| Crystal | Space group | Functional | Energy of formation [eV per atom] |
|---|---|---|---|
| MoFeP2 | P63/mmc, No. 194 | r2SCAN | -0.54 |